{"compound": "α-AlF3(01-12), 5c site", "system": "ligand transfer F* + AlCl2(CH3) → Cl* + AlFCl(CH3), which hands Cl to a top Al atom (originally bonded to 5 F), 1.92 nm² surface cell", "method": "r2SCAN+rVV10", "remark": "the ligand ends on another atom", "Cl-Al distance in the product between the atoms that were meant to bond [Å]": 3.81}